DFT results

- hexagonal Y3NiPtAg3 [P-62c]: WC (remark: doubtful: it includes the strain energy of another functional's geometry) ΔE_mix vs. P-62m Y3Pt2Ag3 and P-62m Y3Ni2Ag3 6.904 meV per atom